Calculated properties

- CH3C(O)O(ads) → CH2C(O)O(ads) + H(ads) on the Ru(10-11) surface: harmonic transition-state theory on rev-vdW-DF2 (remark: this method missed its lab check on barriers) log10(k_1/s⁻¹), forward step, T = 200 °C 5.7, log10(k_1/s⁻¹), forward step, T = 300 °C 6.7, log10(k_1/s⁻¹), forward step, T = 400 °C 7.4, lg(k_rev/s⁻¹) at 300 °C, site-normalised, unit coverages 5.6
- the reaction Mo(CH2CHCH2)3* → Mo(CH2CHCH2)2* + CH2CHCH2* on Mo(110): harmonic transition-state theory on RPBE//rev-vdW-DF2 log10(k_1/s⁻¹), forward step, T = 200 °C 12.0, log10(k_1/s⁻¹), forward step, T = 300 °C 12.1, log10(k_1/s⁻¹), forward step, T = 400 °C 12.2, lg(k_rev/s⁻¹) at 300 °C, site-normalised, unit coverages 3.2